DFT results

amorphous SiO2 with 4.1 OH per nm², reaction [C2H3O2]* + AlMe2(OiPr) → Me* + [C2H3O2]AlMe(OiPr) (AlMe2(OiPr) = isopropoxodimethylaluminium) at a full inhibitor layer of acetic acid (bound by AcOH + OH* → C2H3O2* + H2O; 3.4 per nm²), 1.45 nm² cell, gas at 10 Pa
functional: transition-state theory on ωB97M-V//r2SCAN+rVV10
remark: not checked against measurements; an unconfirmed saddle; one patch of a glass that a learned potential made; the slab has a lower form; with estimated vibrations
log10 of the net turnover frequency in s⁻¹ at 150 °C, neglecting competing reactions: -5.8
log10 of the net turnover frequency in s⁻¹ at 250 °C, neglecting competing reactions: -5.1
log10 of the net turnover frequency in s⁻¹ at 350 °C, neglecting competing reactions: -4.8

Si(100)-(2×1), with one H on each dimer atom, reaction Hacac → C5H8O2* (in which the surface's Si-Si bond parts; Hacac = acetylacetone (enol)), 1.18 nm² cell, gas at 10 Pa
functional: transition-state theory on rev-vdW-DF2//r2SCAN+rVV10
remark: this method missed its lab check on sticking probabilities; the product can fall back, so it assumes a further step that takes 1 s; with estimated vibrations
log10 of the net turnover frequency in s⁻¹ at 150 °C, neglecting competing reactions: -14.1
log10 of the net turnover frequency in s⁻¹ at 250 °C, neglecting competing reactions: -11.5
log10 of the net turnover frequency in s⁻¹ at 350 °C, neglecting competing reactions: -10.0
log10 of the net turnover frequency in s⁻¹ at 450 °C, neglecting competing reactions: -10.1

OH-terminated amorphous Al2O3 (7.2 OH nm⁻²), reaction O-H* + Ru(EtCp)2 → O-Ru(EtCp)* + EtCpH (Ru(EtCp)2 = bis(ethylcyclopentadienyl)ruthenium) at a full inhibitor layer of acetylacetone (enol) (bound by Hacac + OH* → C5H7O2* + H2O; 3.6 per nm²), less one molecule per cell,, 1.11 nm² supercell, gas pressure 10 Pa
functional: transition-state theory on rev-vdW-DF2//r2SCAN+rVV10
remark: not checked against measurements; an unconfirmed saddle; one patch of a glass that a learned potential made; the separated products may be too high; the slab has a lower form; with estimated vibrations
log10 of the net turnover frequency in s⁻¹ at 150 °C, neglecting competing reactions: -29.6
log10 of the net turnover frequency in s⁻¹ at 250 °C, neglecting competing reactions: -24.4
log10 of the net turnover frequency in s⁻¹ at 350 °C, neglecting competing reactions: -20.9

OH-terminated amorphous HfO2 (6.7 OH nm⁻²), reaction O-H* + MoO2Cl2 → O-MoO2Cl* + HCl, 1.19 nm² supercell, gas pressure 10 Pa
functional: transition-state theory on HSE06-D3(BJ)//r2SCAN+rVV10
remark: r2SCAN+rVV10 missed its lab check on sticking probabilities; a lower path may exist; one patch of a glass that a learned potential made; with estimated vibrations
log10 of the net turnover frequency in s⁻¹ at 150 °C, neglecting competing reactions: 4.2
log10 of the net turnover frequency in s⁻¹ at 250 °C, neglecting competing reactions: 4.2
log10 of the net turnover frequency in s⁻¹ at 350 °C, neglecting competing reactions: 4.2
log10 of the net turnover frequency in s⁻¹ at 450 °C, neglecting competing reactions: 4.1

Ru(0001) (clean surface), reaction toluidine → C7H8N* + H* (by N-H scission; toluidine = p-toluidine), 1.01 nm² supercell, gas pressure 10 Pa
functional: transition-state theory on rev-vdW-DF2//r2SCAN+rVV10
remark: this method missed its lab check on sticking probabilities; assumes that the H is carried off; with estimated vibrations
log10 of the net turnover frequency in s⁻¹ at 150 °C, neglecting competing reactions: 4.2
log10 of the net turnover frequency in s⁻¹ at 250 °C, neglecting competing reactions: 4.3
log10 of the net turnover frequency in s⁻¹ at 350 °C, neglecting competing reactions: 4.3
log10 of the net turnover frequency in s⁻¹ at 450 °C, neglecting competing reactions: 4.3

Cu2O(100) with 5.6 bridging OH per nm² (a model of copper's native oxide), reaction C4H12NOSi* + H2 → C4H13NOSi + H* at a full inhibitor layer of bis(dimethylamino)dimethylsilane (bound by SiMe2(NMe2)2 + H* → SiC4H12N* + C2H7N; 1.4 per nm²), 1.43 nm² cell, gas at 10 Pa
functional: transition-state theory on HSE06-D3(BJ)//r2SCAN+rVV10
remark: r2SCAN+rVV10 missed its lab check on layers' densities and losses
log10 of the net turnover frequency in s⁻¹ at 150 °C, neglecting competing reactions: -8.9
log10 of the net turnover frequency in s⁻¹ at 250 °C, neglecting competing reactions: -6.7
log10 of the net turnover frequency in s⁻¹ at 350 °C, neglecting competing reactions: -5.2
log10 of the net turnover frequency in s⁻¹ at 450 °C, neglecting competing reactions: -4.1

W(110) (clean surface), reaction Hf(MeCp)2Me(OMe) → Hf(MeCp)2(OMe)* + Me* (Hf(MeCp)2Me(OMe) = methoxo(methyl)bis(methylcyclopentadienyl)hafnium) at a full inhibitor layer of butanal (bound by butanal → C4H7O* + ½ H2; 4.0 per nm²), less one molecule per cell,, 1.48 nm² supercell, gas pressure 10 Pa
functional: transition-state theory on optB88-vdW//r2SCAN+rVV10
remark: not checked against measurements; from a constrained structure, not a true saddle; the inhibitors move aside, over an unknown barrier; the product can fall back, so it assumes a further step that takes 1 s; with estimated vibrations
log10 of the net turnover frequency in s⁻¹ at 150 °C, neglecting competing reactions: -34.8
log10 of the net turnover frequency in s⁻¹ at 250 °C, neglecting competing reactions: -31.3
log10 of the net turnover frequency in s⁻¹ at 350 °C, neglecting competing reactions: -29.1

Cu(111) (clean surface), reaction C4H9S* + H2 → BuSH + H* at a full inhibitor layer of butanethiol (bound by BuSH → C4H9S* + ½ H2; 6.1 per nm²), 1.48 nm² supercell, gas pressure 10 Pa
functional: transition-state theory on optB88-vdW//r2SCAN+rVV10
remark: r2SCAN+rVV10 missed its lab check on layers' densities and losses; a higher saddle may lie on the way
log10 of the net turnover frequency in s⁻¹ at 150 °C, neglecting competing reactions: -12.2
log10 of the net turnover frequency in s⁻¹ at 250 °C, neglecting competing reactions: -8.6
log10 of the net turnover frequency in s⁻¹ at 350 °C, neglecting competing reactions: -6.5
log10 of the net turnover frequency in s⁻¹ at 450 °C, neglecting competing reactions: -5.1